DFT results

Q: What does r2SCAN give for Mn<sub>2</sub>Hf<sub>3</sub>S<sub>8</sub> (C2/m, #12)?
A: The distance to the next valence band of its spin is 0.50 eV.

Task: estimate the r2SCAN+U result for NbWO<sub>4</sub> (Cmmm, #65).
Answer: distance to the next valence band of its spin 0.28 eV

Task: estimate the r2SCAN result for monoclinic Ca2ScRuO6 (P2_1/c, no. 14).
Answer: distance to the next valence band of its spin 0.18 eV

Task: estimate the r2SCAN+rVV10 result for InAl<sub>2</sub>Br<sub>8</sub> (C2/m, #12).
Answer: distance to the next valence band of its spin 1.70 eV

Task: estimate the r2SCAN+U result for CaFe2O2(AsO4)2 (C2/m).
Answer: distance to the next valence band of its spin 0.05 eV

Q: What does r2SCAN+rVV10 give for LiNpSbS<sub>4</sub> (Imma, #74)?
A: The distance to the next valence band of its spin is 0.31 eV.

Q: What does r2SCAN give for EuHP<sub>4</sub>O<sub>12</sub> (P-1, #2)?
A: The distance to the next valence band of its spin is 0.00 eV and the distance to the valence top of the other spin is 0.34 eV.

Q: What does r2SCAN+U+rVV10 give for Tl<sub>2</sub>VCl<sub>5</sub>F (I4mm, #107)?
A: The distance to the next valence band of its spin is 0.18 eV.

Q: What does r2SCAN+U+rVV10 give for MnPoI<sub>6</sub> (P-31m, #162)?
A: The distance to the next valence band of its spin is 0.00 eV.

Q: What does r2SCAN+U+rVV10 give for RbVBr<sub>3</sub> (P-3c1, #165)?
A: The distance to the next valence band of its spin is 0.00 eV.

Q: What does r2SCAN+U give for TlMnCr<sub>2</sub>O<sub>8</sub> (C2/m, #12)?
A: The distance to the next valence band of its spin is 0.56 eV.

Task: estimate the r2SCAN+U result for TlPb<sub>2</sub>CeBr<sub>8</sub> (P2/m, #10).
Answer: distance to the next valence band of its spin 0.40 eV and distance to the valence top of the other spin 0.41 eV

Q: What does r2SCAN+U give for LiNi<sub>2</sub>P<sub>3</sub>O<sub>10</sub> (P2<sub>1</sub>/m, #11)?
A: The distance to the next valence band of its spin is 0.05 eV.

Task: estimate the r2SCAN+U result for BaCuCo<sub>2</sub>F<sub>8</sub> (P-1, #2).
Answer: distance to the next valence band of its spin 0.03 eV

Task: estimate the r2SCAN+U result for CrTa<sub>2</sub>O<sub>5</sub>N (Pc, #7).
Answer: distance to the next valence band of its spin 0.00 eV

Task: estimate the r2SCAN+U result for KCo(SO4)2 (P-1).
Answer: distance to the next valence band of its spin 0.00 eV